First-principles data

r2SCAN predicts that GaAlN2 (space group R3m, no. 160) (2 GPa) has a relative change in volume ΔV/V_0 of -0.953 %.

r2SCAN gives Be5Se2Te3 (space group I-4m2, no. 119) (12 GPa) a relative change in volume ΔV/V_0 of -12.90 %.

r2SCAN gives Sc2CoAg (space group P4/mmm, no. 123) (3 GPa) a relative change in volume ΔV/V_0 of -3.040 %.

r2SCAN predicts that Au2AgZn (space group P4/mmm, no. 123) (12 GPa) has a relative change in volume ΔV/V_0 of -7.199 %.

r2SCAN gives Ga2AlN2As (space group P3m1) (at 2 GPa) a relative change in volume ΔV/V_0 of -1.508 %.

PBEsol predicts that Ga3NPAs (space group P3m1) (at 10 GPa) has a relative change in volume ΔV/V_0 of -8.676 %.

r²SCAN+D3(BJ) gives HfZrSnS6 (space group R3) (at 2 GPa) a relative change in volume ΔV/V_0 of -5.391 %.

r2SCAN gives InO (space group I4/mmm) (at 2 GPa) a relative change in volume ΔV/V_0 of -1.959 %.

PBEsol gives BaMnGe (space group P4/nmm) (at 4 GPa) a relative change in volume ΔV/V_0 of -21.70 %.

r2SCAN predicts that chalcopyrite CuGaSe2 (1 GPa) has a relative change in volume ΔV/V_0 of -1.359 %.

HSE06 gives Zn5S4Te (space group R3m, no. 160) (3 GPa) a relative change in volume ΔV/V_0 of -4.029 %.

r2SCAN predicts that Zn4S3Se (space group P-4m2, no. 115) (8 GPa) has a relative change in volume ΔV/V_0 of -8.426 %.

HSE06 gives BiAlF6 (space group R-3) (at 16 GPa) a relative change in volume ΔV/V_0 of -29.15 %.

r2SCAN predicts that TiSi2C3 (space group P3m1, no. 156) (10 GPa) has a relative change in volume ΔV/V_0 of -4.435 %.

HSE06 predicts that K2BaTa2O7 (space group I4/mmm, no. 139) (8 GPa) has a relative change in volume ΔV/V_0 of -6.141 %.

HSE06+D3 gives ZrSnSSe3 (space group P3m1) (at 1 GPa) a relative change in volume ΔV/V_0 of -4.231 %.

r2SCAN gives ScAlN2 (space group P-4m2) (at 2 GPa) a relative change in volume ΔV/V_0 of -1.117 %.

r2SCAN gives B5N2P2As (space group I-4m2) (at 7.5 GPa) a relative change in volume ΔV/V_0 of -3.359 %.

r²SCAN+rVV10 gives ZrWS2Te2 (space group P3m1, no. 156) (2 GPa) a relative change in volume ΔV/V_0 of -4.579 %.

PBEsol predicts that chalcopyrite ZnSiAs2 (space group I-42d) (at 6 GPa) has a relative change in volume ΔV/V_0 of -6.591 %.

HSE06+D3 gives CO2 (space group P42/mnm) (at 4 GPa) a relative change in volume ΔV/V_0 of -21.73 %.

PBEsol gives Ba2Ni2In (space group R-3m, no. 166) (2 GPa) a relative change in volume ΔV/V_0 of -9.423 %.

PBEsol predicts that ScAgSe2 (space group P-3m1, no. 164) (2 GPa) has a relative change in volume ΔV/V_0 of -2.462 %.

r2SCAN gives NiAs-type TiAs (8 GPa) a relative change in volume ΔV/V_0 of -5.610 %.